Calculated properties

## a single Ti adatom on Al(110)
RPBE results
remark: the same calculation in r2SCAN+rVV10 missed its lab check on barriers; the adatom is metastable, as it's lower once it enters or rearranges the surface
adatom migration barrier for hopping in the second most favorable direction: 1.587 eV
activation energy for adatom exchange with a surface atom: 0.129 eV

## C_3≡Si• defect near the interface of SiO₂ on the polar faces of 4H-SiC, 0.8 Å into the 4H-SiC from interface 1, the Si face, (0001), of 4H-SiC against SiO2, total charge 0, reaction: Si• + H2 → Si-H + H
HISS results
remark: one path at one site in one model; the same calculation in HSE06 missed its lab check
energy of the separated products relative to the separated reactants: 0.81 eV

## thermal ALD of NiSi on Ni/Si-terminated NiSi(010) (axes b < a < c) from Ni(acac)2, then SiH2Cl2, doses: 10 Pa for 2 s then 100 Pa for 10 s, with 5 s purges, acac: acetylacetonate
a mean-field microkinetic model on RPBE//rev-vdW-DF2 (worse than guessing on published processes) results
remark: this model missed its lab check; may include a sideways shift of the top layer, which this method favours; the precursor already loosens a ligand as it lands; the model has no sink for the precursor's carbon, so any that stays limits growth; saturation is unsure, as dense layers rebuild the surface; no growth of NiSi, with solid SiO2 favoured; that may be false, as this functional puts deposition too far uphill; not yet steady
net Ni GPC at 300 °C: 0.00 atoms/nm²
net Si GPC at 300 °C: 0.017 atoms/nm²
net Ni GPC at 400 °C: 0.00 atoms/nm²
net Si GPC at 400 °C: 0.0052 atoms/nm²

## wurtzite AlN (P63mc), Be on Al's site next to a vacancy of N, net spin 1 μB at charge +1 and 0 μB at charge 0
HISS results
remark: such barriers missed their lab check, and real ones can be far lower
height of the crossing point above the initial-state minimum in the configuration coordinate diagram, electron capture at q = +1: 2.14 eV
Marcus barrier for electron capture in charge state +1: 1.89 eV
classical hole capture barrier at charge 0 from the configuration coordinate diagram: 0.31 eV
Marcus activation energy for hole capture by the defect in charge state 0: 0.22 eV

## HfO2 (Pca21), N on O's site next to Ti on Hf's site, charge 0, spin 1/2, on the O site with 3 Hf at a mean 2.10 Å, about C1 symmetry, nucleus: Ti with 1 N at 1.94 Å and 6 O at 2.03 to 2.28 Å, part of the defect, 1.94 Å from the atom with the most spin
DFT-HSE06 results
remark: this charge is never the stable one; the electron may be partly the host's own
∫(ρ↑ − ρ↓) dV over the atom's Voronoi cell: -0.018 electrons
s contribution to the site's PAW-sphere spin magnetisation: -0.002 electrons
net p-electron spin within the atom's projector augmented-wave sphere: -0.002 electrons
d contribution to the site's PAW-sphere spin magnetisation: -0.021 electrons

## second transition state for aqueous OH⁻ cleaving the Si-Si bond of the Si model cluster SiH(SiH₃)₂-SiH₃, 1 further explicit water, etchant at 1 mol/L, associative path; at this point: Si-Si breaks
B3LYP-D4/C-PCM results
Si-Si bond distance (bond to the leaving group): 2.714 angstrom
magnitude of the imaginary wavenumber: 112 cm⁻¹

## Mn substituting for Si at the Σ5 (310)[001] symmetric tilt grain boundary in fluorite NiSi2, most stable site, one solute atom per 0.92 nm²
DFT-r2SCAN results
nearest Ni neighbour distance from the Mn solute: 2.48 angstrom
nearest Si neighbour distance from the Mn solute: 2.53 angstrom
Bader charge on the Mn solute atom: 0.78 e
atomic magnetic moment of the Mn solute, Hirshfeld partitioning: 3.78 Bohr magnetons
site volume of the Mn solute from Voronoi tessellation: 16.4 Å³

## reaction Ir(CH2CHCHCH2)(Cp)* → Ir(CH2CHCHCH2)* + (Cp)* on Ir(211) precovered with 7.7 CO per nm², supercell area of 1.82 nm²
harmonic transition-state theory on rev-vdW-DF2 results
remark: this method missed its lab check on clean surfaces' barriers; the barrier may be too high, as the path starts above the reactants' lowest state; DFT didn't follow the whole path; may be too fast, as any rise to the separated fragments isn't counted
log10 of the forward rate coefficient in s⁻¹ at 200 °C: -8.3
log10 of the forward rate coefficient in s⁻¹ at 300 °C: -4.7
log10 of the forward rate coefficient in s⁻¹ at 400 °C: -2.1
common logarithm of the reaction probability per surface collision from the gas phase at 300 °C, layer blocking not included: -0.1

## non-crystalline In–Ga–Zn oxide with [In]:[Ga]:[Zn] = 3:1:2, O atom (bonded to 3 In and 1 Zn; 2.38 Å from the defect) at an O vacancy (charge +2; the missing O was bonded to 2 In, 1 Ga and 1 Zn; nearest metals In at 1.9 Å, Ga at 2.0 Å, In at 2.6 Å, In at 2.9 Å and Zn at 3.2 Å)
DFT-r2SCAN results
remark: such values missed their lab check; a learned potential made the glass; includes a lasting rearrangement of the glass
¹⁷O C_Q: 0.95 MHz
electric field gradient asymmetry parameter: 0.78

## cubic BN, point defect Bi_B, growth conditions chosen to minimise the dopant's formation energy, chemical potentials of 0 eV (Bi) and -1.6 eV (B) referenced to the elements
r²SCAN with HSE06 band edges results
remark: not converged with the cell's size; the defect may not keep this charge in a larger cell; not checked against measurements
defect formation energy ΔHD,q (q = -1, EF = EV): 23.32 eV

## α-cristobalite SiO₂(101) surface with 4.9 single silanol groups per nm², O atom (in Cl2HOV; bonded to H and V; accepting an H bond from O) of the adsorbed product of the step O-VCl3* + H2O + H2O → O-VCl2(OH)* + HCl + H2O (earlier: VCl4 binds at O-H and loses Cl as HCl), adsorption density 0.61 nm⁻²
PBEsol ΔSCF on r²SCAN+rVV10 geometries results
remark: not checked against measurements; the product may have lower forms
O 1s XPS peak shift in binding energy, referenced to O with 2 bonded H neighbours in H₂O vapour: -1.98 eV

## Si, (Liᵢ–Au_Si) defect complex, charge -1, spin 1/2, about C1 symmetry, nucleus: Si with 4 Si at 2.33 to 2.36 Å, 5.92 Å from the atom with the most spin
DFT-HSE06 results
remark: the isotropic part lacks core polarization
²⁹Si A-tensor principal component of least magnitude: -17.5 MHz
²⁹Si hyperfine parameter A2 (principal values ordered by magnitude): -18.0 MHz
largest-magnitude principal value of the ²⁹Si hyperfine tensor: -28.3 MHz

## amorphous oxide of Ga and Zn in the atomic ratio 1:1, O atom (bonded to 2 Ga and 1 Zn; 3.27 Å from the defect) at an O vacancy (charge +2; the missing O was bonded to 2 Ga and 1 Zn; nearest metals Zn at 1.8 Å, Ga at 2.0 Å, Ga at 2.4 Å, Ga at 3.0 Å and Zn at 3.2 Å)
DFT-r2SCAN results
remark: such values missed their lab check; a learned potential made the glass
¹⁷O C_Q: 6.09 MHz
electric field gradient asymmetry parameter: 0.32

## H interstitial near the interfaces of a ZrO₂/SiO₂/Si(001) gate stack, 0.7 Å into the amorphous SiO2 from interface 2, the first interface of SiO2 with ZrO2, bonded to 1 O at charge +1, bonded to 1 Si at charge -1, Fermi level at the VBM of Si, against H2 molecules
HISS results
remark: one site in one model; not checked against measurements
E_form(q = +1): -0.68 eV

## the reaction RhH(CO)4* → RhH(CO)3* + CO* on Rh(111) precovered with 9.9 H per nm², 1.01 nm² cell
harmonic transition-state theory on r²SCAN+rVV10//rev-vdW-DF2 results
remark: the same calculation in rev-vdW-DF2 missed its lab check on clean surfaces' barriers; the slab's lower magnetic state isn't used; may be too fast, as any rise to the separated fragments isn't counted
common logarithm of the reaction probability per surface collision from the gas phase at 300 °C, layer blocking not included: 0.0

## non-crystalline In–Ga–Zn oxide with [In]:[Ga]:[Zn] = 1:2:1, In atom (bonded to 5 O; to 6 O without the defect; 2.50 Å from the defect) at an O vacancy with two H 2.2 and 4.7 Å away (charge +2; as one H on metal and a hydroxyl; the missing O was bonded to 2 In, 1 Ga and 1 Zn; the metals nearest to the vacant site are Zn at 2.0 Å, Ga at 2.1 Å, In at 2.5 Å, In at 2.9 Å and Ga at 3.2 Å)
DFT-r2SCAN results
remark: such values missed their lab check, which had only other elements; a learned potential made the glass
quadrupole coupling constant C_Q of ¹¹⁵In: -423 MHz
electric field gradient asymmetry parameter: 0.38

## Ga-substituted wurtzite Zn₀.₆₇Mg₀.₃₃O (cation-site fraction 4.17%) with compensating cation vacancies (cation-site fraction 2.08%), fully relaxed Zn₂₉Mg₁₆Ga₂O₄₈ supercell, one special quasi-random structure
DFT (LDA) results
remark: not checked against measurements
a lattice parameter: 3.207 angstrom
unit-cell dimension along the c axis: 5.107 angstrom

## non-crystalline In–Ga–Zn oxide with [In]:[Ga]:[Zn] = 5:1:3, H atom (of a hydroxyl; nearest O at 0.992 and 1.78 Å; its O has In at 2.21 Å (which has 6 O), In at 2.24 Å (5 O), In at 2.37 Å (6 O)) at interstitial H (charge +1; as a hydroxyl; nearest metals Ga at 2.5 Å, In at 2.6 Å, In at 2.6 Å, In at 2.9 Å and In at 3.1 Å)
DFT-r2SCAN results
remark: such values missed their lab check, which had only other elements; a learned potential made the glass
²H quadrupole coupling constant C_Q: 0.216 MHz
electric field gradient asymmetry parameter: 0.04

## cation–anion co-doped tetragonal ZrO₂ (P42/nmc) with Al on 3.12% of cation sites and Cl on 1.56% of anion sites, fully relaxed Zr₃₁AlO₆₃Cl supercell, one special quasi-random structure
DFT (LDA) results
remark: the same calculation in r2SCAN+rVV10 missed its lab check
relative energy (polar Pca2_1 phase = 0): 4.3 meV per formula unit

## amorphous oxide of In and Ga in the atomic ratio 1:5, O atom (of a hydroxyl; neighbours Ga at 1.96 Å (which has 5 O), In at 2.15 Å (6 O); H at 0.995 Å; 1.0 Å from the defect) at interstitial H (charge +1; as a hydroxyl; nearest metals Ga at 2.4 Å, Ga at 2.5 Å, In at 2.5 Å, Ga at 2.8 Å and Ga at 2.9 Å)
r²SCAN with a full core hole results
remark: such values missed their lab check; a learned potential made the glass
O K-edge XANES onset shift (same atom, with defect minus without): 1.76 eV
centre-of-gravity shift of the O K-edge absorption spectrum with respect to the same atom in the defect-free cell: 0.87 eV

## an N vacancy near the interface of Al2O3 on Al0.25Ga0.75N(0001), 1.5 Å into the Al0.25Ga0.75N from interface 1, the Ga face, (0001), of Al0.25Ga0.75N against Al2O3
TASK results
remark: one site in one model; a metastable level in HSE06; the same calculation in HSE06 missed its lab check
ε(0/-1) − E_VBM, Al₀.₂₅Ga₀.₇₅N: 2.98 eV

## the reaction 3 Ni(dmap)2(g) + 1/2 [AlCl3]2(g) + 3/2 H2(g) → Ni3Al(s) + 3 Hdmap(g) + 3 CH3N(CH3)CH2C(CH3)O(g) + 3 HCl(g), Hdmap: 1-dimethylamino-2-propanol, dmap: 1-dimethylamino-2-propoxide
ωB97M(2) with measured sublimation enthalpies and rev-vdW-DF2's formation energy of the solid results
remark: the same calculation in ωB97M-V missed its lab check
enthalpy change of the reaction at 298 K: 4.66 eV

## α-Al₂O₃(11̄02) (hydroxylated, terminal OH 4.1/nm², bridging OH 4.1/nm²), ordered monolayer of the silanetriol C18H40O3Si (O-H* + R-Si(OH)3 → O-Si(OH)2R* + H2O, R = octadecyl), 4.11 molecules/nm², 1 per cell
rev-vdW-DF2 results
remark: the silanes aren't cross-linked
number of gauche defects in the chains: 0 per cell
mean number of adsorbate–substrate bonds: 2 per molecule
Si_ads–O_surf bond distance: 1.61 angstrom
O_ads–Al_surf bond distance: 1.91 angstrom

## monolayer In₂O₃ in the α-In₂Se₃ structure, relaxed from a polar start, tetrahedral metal below and octahedral metal above
HSE06 on r²SCAN+rVV10 geometries results
remark: not checked against measurements; the polar form has no barrier to reversal; another form is lower than the polar one
VB edge position at Γ relative to E_vac on the upper side: -9.085 eV
CBM energy at the Γ point referenced to the top-surface vacuum level: -7.714 eV